Simulation summary

crystal  case  functional  remark  result
H interstitial near the interface of a-SiO2 and the (-201) face of β-phase Ga2O3  1.5 Å from interface 2 in a-SiO2, bonded to 1 O for q = +1 and to 1 Ga for q = -1  HSE06 hybrid DFT  one site in one model; a metastable level; the H stays a proton, with its electrons on the stack's own atoms; this method missed its lab check  charge transition level (CTL) 0/-1 with the β-Ga2O3 VBM set to zero 2.90 eV; transition level below conduction band of β-Ga2O3 (0/-1) 1.29 eV; thermodynamic transition level ε(0/-1) relative to the valence band maximum of amorphous SiO2 3.30 eV; energy from the 0/-1 transition level up to the amorphous SiO2 CBM 4.17 eV
N on O's site with added H near the interface of amorphous Al2O3 on β-Ga2O3(-201)  site 3.3 Å deep in the β-Ga2O3 layer from interface 1  HSE06 hybrid DFT  one site in one model; this method missed its lab check  charge transition level (CTL) +2/0 with the β-Ga2O3 VBM set to zero 1.25 eV